Computed values

PBE0 predicts that ordered Sn₀.₁Ge₀.₁Si₀.₈ (space group Imm2) (uniaxial strain ∥ [001]: +2%) has a calculated direct band gap of 1.609 eV. rev-vdW-DF2 predicts that InAlP2 (space group P-4m2) (+2% uniaxial strain along [001]) has a calculated direct band gap of 1.603 eV. In experiments on Al0.5In0.5P (alloy, F-43m), the smallest direct gap is 2.61 eV (film, 6e+17 carriers per cm³, p-type cladding layer in laser structure, photoreflectance). DFT-HSE06 gives CuAgSb₂S₄ (space group Pmn2₁) a calculated direct band gap of 1.735 eV. WC gives Ca3Sc2O6 (space group I4/mmm) a calculated direct band gap of 2.902 eV. DFT-HSE06 gives SiN2 (space group Pa-3) (+2.4% uniaxial strain along [001]) a calculated direct band gap of 7.231 eV, an elastic strain energy of 8.953 meV per atom and a σ (uniaxial, tension positive) of 16.44 GPa. DFT-HSE06 predicts that Cd₂Be₆S₅Te₃ (space group P3m1) has a calculated direct band gap of 0.609 eV. GW (G₀W₀@PBEsol) predicts that pyrite-type GeN₂ (+0.5% equibiaxial strain in (001)) has a calculated direct band gap of 4.076 eV. r2SCAN+rVV10 predicts that CaOF (space group C2/m) (+3.6% equibiaxial strain in (001)) has a calculated direct band gap of 4.579 eV. N12-SX gives Ca₄ZnO₅ (space group I4) a calculated direct band gap of 5.032 eV. CAM-B3LYP gives Hg₃SSe₂ (space group P3m1) (uniaxial strain ∥ [0001]: +2%) a calculated direct band gap of 2.172 eV. r2SCAN+D3(BJ)+SOC gives pyrite platinum pernitride (+0.8% equibiaxial strain in (001)) a calculated direct band gap of 1.817 eV. evGW@r2SCAN gives SnBiSe₃ (space group R-3) a calculated direct band gap of 0.778 eV.